Simulation summary

DFT-PBEsol run on Hf3ZrRu4 in Pmmm, neutral Zr-on-Ru antisite (next to 4 Hf and 4 Zr), 32-atom cell finished: density of states N(E) averaged over approximately E_F ± 0.4 eV = 0.437 states/eV per atom
DFT-HSE06 run on MnCr3Hf2 in No. 166, Ta_Hf, site fraction 1/8 finished: density of states N(E) averaged over approximately E_F ± 0.4 eV = 0.455 states/eV per atom